DFT results

PET-OMat-S (machine-learned potential) gives NbIr3 (space group Pm-3m) (at 7.5 GPa) a bulk modulus B0 of 340 GPa.
DFT (r2SCAN) gives paraelectric NbLiO3 (space group R-3c, no. 167) (biaxial ε∥ = +3%, (0001) plane) a strain energy per atom of 16.07 meV atom⁻¹ and an average in-plane normal stress (+ tensile, − compressive) of 7.963 GPa.
PET-OMat-S (machine-learned potential) predicts that AlGaNP (space group Pm) has a cell volume per atom of 15.7 Å3/atom.
WC gives trigonal BiSn2Cu7Ag2 (space group P3m1, no. 156) a mean density of states in a window of roughly ±0.4 eV centred on EF of 0.250 states/eV per atom.
PBE+D3(BJ) predicts that 2H-WSe2 (space group P63/mmc, no. 194) (biaxial ε∥ = -1.2%, (0001) plane) has a min. optical phonon freq. at Γ (imag. as negative) of 27.81 cm^-1 and an average ε∞ of 13.08.
SevenNet-l3i5 (machine-learned potential) predicts that rhombohedral Zn2Si2C3 (space group R3m, no. 160) has a min. optical phonon freq. at Γ (imag. as negative) of 64.15 cm^-1.
PBE+D3(BJ) predicts that hexagonal ReMo2NbS8 (space group P-6m2, no. 187) (biaxial ε∥ = +1.6%, (0001) plane) has a lattice parameter along the a axis of 3.254 Å, a unit-cell parameter c of 23.63 Å, a volumetric mass density of 5.575 g/cm^3, a nearest-neighbor distance averaged over all atoms of 2.422 Å, a shortest bond length from S to its first coordination sphere of 2.389 Å and a maximum first-shell bond length around sulfur of 2.455 Å.
DFT-PBEsol predicts that rhombohedral LaRbS2 (space group R-3m, no. 166) (biaxial ε∥ = +2%, (0001) plane) has a computed Eg (direct) of 2.833 eV.
GW (G0W0 from PBEsol) gives zinc-blende BeSe (uniaxial ε_[110] = +2%, ε⊥ = 0) a computed band gap of 3.57 eV. As measured, unstrained BeSe (F-43m) has a band gap of 4.0 eV.
DFT (LDA) predicts that orthorhombic TiLi4O4 (space group Cmcm, no. 63) (shear strain of +6.75% between the [001] and [010] directions) (remark: doubtful) has a hole effective mass (harmonic mean over directions) of 2.401 mₑ.
MACE-MPA-0 (machine-learned potential) predicts that tetragonal In2CuAgPt4 (space group P4/mmm, no. 123) (-3% uniaxial strain parallel to [110]) has a strain energy per atom of 8.572 meV atom⁻¹ and a σ (uniaxial, tension positive) of -5.902 GPa.
optB88-vdW predicts that C15 Fe2Zr (space group Fd-3m, no. 227) (uniaxial ε_[110] = -2.25%, ε⊥ = 0) has a net magnetization of 0.88 μ_B/atom. Experiment gives unstrained Fe2Zr (cubic Laves, Fd-3m) a saturation moment per atom of 1.04 μB (polycrystal, 4.2 K, saturation magnetization).
DFT-PBE gives tetragonal MnPrO2S (space group P4/mmm, no. 123) (remark: doubtful) a mean density of states in a window of roughly ±0.2 eV centred on EF of 1.990 states/eV per atom.
PET-OMat-S (machine-learned potential) predicts that tetragonal Al2CuCo (space group P4/mmm, no. 123) has a second-order elastic constant C44 of 111.3 GPa, a Poisson's ratio (Hill) of 0.296, a vL (polycrystal) of 6.230 km/s, a transverse wave speed cT in a polycrystalline solid of 3.355 km/s and a Debye temperature (elastic) of 481.3 K.
DFT-PBE predicts that delta′-NbN (space group P63/mmc) has a mean density of states in a window of roughly ±0.2 eV centred on EF of 0.198 states/eV per atom and a mean carrier speed at the Fermi energy of 4.734 10⁵ m/s.
DFT-PBEsol predicts that trigonal ZnCdS2 (space group P3m1, no. 156) (uniaxial ε_[1-100] = -3.6%, ε⊥ = 0) has a computed band gap of 1.29 eV.